Simulation summary

Q: What does HSEsol give for Rb2CdF4 (I4/mmm, tetragonal) (ε_biax = -0.8% in the (001) plane)?
A: The calculated band gap is 5.70 eV.